Task: estimate the RPBE ΔSCF on r2SCAN+rVV10 geometries result for a surface Ru atom (bonded to H, 6 Al and 4 Ru; level with the adsorbate-free surface's top heavy atom) beside intact adsorbed SiH3(NiPr2) on clean RuAl(110) slab (coverage = 1.00/nm2) (remark: its lab check passed, but had no case like this; at best metastable, as a reacted form is lower).
Answer: Ru 3d5/2 core-level shift with respect to the substrate line -0.06 eV